When Hg4OF6 (P63mc, No. 186) is calculated with r2SCAN, the average phonon frequency of the Hg atoms is 86 cm-1, the average phonon frequency of the O atoms is 445 cm-1 and the average phonon frequency of the F atoms is 214 cm-1. When Pb3Li14Cs2O14 (Immm, No. 71) is calculated with r2SCAN, the nearest-neighbour Li–O distance is 1.91 Å, the nearest-neighbour Pb–O distance is 2.15 Å and the nearest-neighbour Cs–O distance is 3.14 Å. When electron carriers in Ta2La3N5Se2 (I4/mmm, No. 139) is calculated with r2SCAN + spin-orbit coupling (remark: The undoped crystal's own electrons and holes change the coefficient by 10 μV/K or more up to 10¹⁸ per cm³ at 600 K and up to 10¹⁹ at 900 K, and the second set's often at heavier doping and lower temperature too. Those values hang on the gap, and on giving electrons and holes the same relaxation time. r2SCAN usually makes a gap too narrow. HSE06 gives these bands a gap of 0.72 eV), the maximum power factor per unit relaxation time (PF/τ) for Seebeck magnitudes ≥ 100 μV/K at 600 K is 8.0 ×10¹⁰ W/(m K² s) and the maximum power factor per unit relaxation time (PF/τ) for Seebeck magnitudes ≥ 100 μV/K at 900 K is 12 ×10¹⁰ W/(m K² s). We ran r2SCAN on K3B6O10Cl (R3m) (at 600 K) and found that its intragranular κ_lat along the a axis (grain size 100 nm) is 1.3 W m-1 K-1, its lattice thermal conductivity κL of an individual 100 nm crystallite along the b axis is 1.3 W m-1 K-1 and its κL along c in a single 100 nm grain is 1.2 W m-1 K-1.